crystal  space group  system  method  remark  result
a-In–Ga–Zn–O with cation ratio In:Ga:Zn = 2:1:3  -  In atom (bonded to 5 O; to 6 O without the defect; 2.09 Å from the defect) at an O vacancy (charge +2; the missing O was bonded to 1 In, 1 Ga and 2 Zn; nearest metals Zn at 1.8 Å, In at 2.1 Å, Zn at 2.5 Å, Ga at 2.7 Å and Zn at 3.1 Å)  HSE06 on r²SCAN geometries  such values missed their lab check, which had only other elements; a learned potential made the glass; includes a lasting rearrangement of the glass  QCC C_Q for In-115 90 MHz
alpha-quartz SiO2  P3_221  As_O defect, charge +1  r2SCAN meta-GGA  the ground state's spin is unsure  average partial charge from Bader analysis of 2 silicon atoms 2.3 Å away from the defect center 2.97 e; Bader effective charge of an individual O atom at a distance of 2.6 Å from the defect center -1.57 e; average partial charge from Bader analysis of 2 oxygen atoms 2.9 Å away from the defect center -1.60 e; average partial charge from Bader analysis of 3 oxygen atoms 3.0 Å away from the defect center -1.62 e; Bader effective charge of an individual Si atom at a distance of 3.0 Å from the defect center 3.22 e; Bader effective charge of an individual O atom at a distance of 3.1 Å from the defect center -1.61 e
GaAs (F-43m) with a substitutional sulfur concentration of 1.4×10²¹ cm⁻³ (6.25% of the arsenic sublattice)  -  periodic array of neutral dopants, at the undoped r2SCAN lattice, no spin-orbit coupling  r2SCAN meta-GGA  the same calculation in HSE06 missed its lab check; the sampled k-points may miss some valleys  shift of the absorption edge to higher energy in the dopant-free host with the same number of extra electrons in jellium 0.943 eV; m*e,opt of the undoped host at matched carrier density with jellium compensation 0.233 m_e; unscreened plasma frequency of the undoped host with the same number of electrons in a jellium background 2.85 eV
a free-standing (110) film of 6 cation layers cut from tetragonal (P42/nmc) ZrO2  -  indexed on a 3.6 × 3.6 × 5.2 Å cell, with 2 × (O replaced by NH) on each face per 26 Å² cell  HSE06 on r²SCAN+rVV10 geometries  not checked against measurements  total energy of the corresponding bulk phase relative to the bulk m-phase (P21/c) 95.3 meV per cation
wurtzite AlN  -  Mo_i defect, neutral, 1e20 defects/cm³, averaged over directions  HSE06 (partly with r²SCAN force constants) + T-matrix and Boltzmann transport  the same calculation in r2SCAN missed its lab check; from a small supercell, whose images affect the defect strongly  kL (T = 200 K) 169 W m⁻¹ K⁻¹; kL (T = 400 K) 98.5 W m⁻¹ K⁻¹; kL (T = 600 K) 72.9 W m⁻¹ K⁻¹
gas-phase dissociation GeCl4(NH3)⁺ (in loosely held pieces) → GeCl4⁺ + NH3  -  -  ωB97M-V//ωB97X-D3(BJ)  not checked against measurements; DFT may falsely share the charge between the ion's pieces  ΔE of dissociation at 0 K 1.94 eV
H-covered Si(111) with one adatom bound to each topmost Si  -  etch step (*Si)3Si• + BCl3(g) → (*Si)3SiCl + BCl2(g) (the dangling bond taking Cl from BCl3), 1.15 nm² cell  HSE06-D3(BJ)//r²SCAN+rVV10  not checked against measurements; a state is metallic, and so sensitive to the k-mesh; its electronic state is in doubt  ΔE_ads prior to reaction (< 0 when bound) -0.37 eV
gaseous FeS2⁻  -  sextet, anion of: iron disulfide  ωB97X-D3(BJ)  -  zero point energy (ZPE) 0.066 eV
InMe3 adsorbed on hydroxylated bixbyite In2O3(111), with 3.4 bridging OH per nm²  -  coverage 0.56 per nm², intact  r²SCAN+rVV10  at best metastable, as a reacted form is lower in r2SCAN+rVV10  shortest In_ads–O_surf bond distance 2.27 angstrom; largest change in indium-carbon bond length on adsorption 0.053 angstrom
the gas-phase reaction GaF3(NH3) → GaF3 + NH3  -  -  a collision-limit estimate on r²SCAN-D4//PBE0-D3(BJ)  not checked against measurements  common logarithm of an upper bound on the high-pressure-limit rate constant in s⁻¹ at 200 °C -0.1; common logarithm of an upper bound on the high-pressure-limit rate constant in s⁻¹ at 300 °C 2.9; common logarithm of an upper bound on the high-pressure-limit rate constant in s⁻¹ at 400 °C 5.0
Ru(CO)2⁻ formation from gaseous Ru(CO)3 by electron-induced dipolar dissociation with loss of CO⁺  -  -  ωB97M-V//ωB97X-D3(BJ)  not checked against measurements  thermochemical threshold at 0 K 14.57 eV
gas-phase reaction Ir(allyl)(CO)2 → Ir(CO)2 + allyl  -  -  a collision-limit estimate on PBE0-D3(BJ)  not checked against measurements; spin-orbit coupling is treated only roughly  common logarithm of an upper bound on the high-pressure-limit rate constant in s⁻¹ at 200 °C -17.8; common logarithm of an upper bound on the high-pressure-limit rate constant in s⁻¹ at 300 °C -11.4; common logarithm of an upper bound on the high-pressure-limit rate constant in s⁻¹ at 400 °C -6.9